Calculated properties

According to HSE06 on r²SCAN geometries, Zn$_{2}$SnO$_{4}$ (P$_{4122}$) doped with 3.1×10^21 cm^-3 Mo on Zn sites (12.5% substitution) (periodic array of neutral dopants, site beside 6 O, at the undoped r2SCAN lattice, no spin-orbit coupling) (remark: not checked against measurements) has a calculated E$_{g}$ (undoped host) of 3.228 eV.
According to TASK on r²SCAN geometries, 4H-SiC (space group P6₃mc) in which Be replaces 2.78% of the Si atoms (1.3×10²¹ cm⁻³) (periodic array of neutral dopants, site beside 4 C (hexagonal), at the undoped r2SCAN lattice, site symmetry 3m, no spin-orbit coupling) (remark: not checked against measurements) has a calculated E$_{g}$ (undoped host) of 2.955 eV.
At the HSE06 on r²SCAN geometries level, Se-doped Si (Fd-3m, 7.7×10²⁰ cm⁻³, 1.56 at.% substitutional Se) (periodic array of neutral dopants, at the undoped r2SCAN lattice, no spin-orbit coupling) (remark: not checked against measurements) shows a calculated E$_{g}$ (undoped host) of 1.142 eV.
At the HSE06 on r²SCAN geometries level, Zn$_{2}$SnO$_{4}$ (P$_{4122}$) doped with 1.5×10^21 cm^-3 Ta on Zn sites (6.25% substitution) (periodic array of neutral dopants, site beside 6 O, at the undoped r2SCAN lattice, site symmetry 1, no spin-orbit coupling) (remark: not checked against measurements) shows a calculated E$_{g}$ (undoped host) of 3.226 eV and a calculated HOMO–LUMO gap of the doped supercell over the sampled k-points of 0.234 eV.